the gas-phase protolysis V(N(CH3)2)4 + N2H4 → V(N(CH3)2)3(NH2NH) + HN(CH3)2 was studied in ωB97X-D3(BJ), where its V-N bond length in the first product (bond formed by the reaction) equals 1.90 angstrom, its BO_Mayer(V–N) of the new bond in product 1 equals 1.28, its Hirshfeld partial charge on the V atom of the first product equals 0.40 e, its length of the new hydrogen–nitrogen bond in the second reaction product equals 1.01 angstrom and its MBO of the newly formed H–N bond in product 2 equals 0.98. gaseous V(NtBu)Cl3⁻ (doublet, anion of: (tert-butylimido)trichlorovanadium) was studied in ωB97X-D3(BJ), where its V–N separation equals 1.615 angstrom, its central atom–ligand distance d(V–Cl) equals 2.279 angstrom, its θ_min(Cl–V–Cl) equals 101 °, its maximum Cl-V-Cl angle equals 115 °, its narrowest Cl–V–N angle equals 103 ° and its ∠(Cl–V–N)_max equals 116 °.